Formula; Functional; Remark; Result
P-6m2 WC(11-20) deposited on Pm-3m FeNi3(111); r²SCAN+rVV10; -; "separation work 4.45 J m-2; shortest distance across the interface 1.95 angstrom; work function of the film minus that of the substrate -0.420 eV"
Fm-3m SrF2(110) deposited on I-42d AgAlS2(101); r²SCAN+rVV10; -; "separation work 0.663 J m-2; shortest distance across the interface 1.74 angstrom; interface dipole potential -1.68 eV"
Ir(001) bonded to ZrO2(−111) (baddeleyite structure); r²SCAN+rVV10; this method failed a lab check: a work of adhesion's change between two substrates; "ideal work of separation (W_sep) 1.67 J m-2; work of adhesion W_ad (at most 2γ_metal) 1.67 J m-2; contact angle θ 122 degrees"
F-43m AlSb(111)B deposited on P63/mmc SrCuAs(0001), coincidence cell 2; r²SCAN+rVV10; -; "separation work 1.52 J m-2; shortest distance across the interface 2.53 angstrom; interface dipole potential 2.17 eV"